With GGA-PBEsol, we obtain for fluorite-type LuH$_2$ (Fm$\bar{3}$m) a density of states within about 0.2 eV of the Fermi level of 0.191 states/eV per atom, a mean Fermi velocity of 7.207 10⁵ m/s, a Drude plasma energy (mean over directions) of 5.136 eV and a resistivity times mean free path, ρλ (mean over directions) of 13.72 10⁻¹⁶ Ω m².
With vdW-DF2, we obtain for TiMoCu2 (Pmmm) a density of states within about 0.2 eV of the Fermi level of 1.168 states/eV per atom and a mean Fermi velocity of 3.135 10⁵ m/s.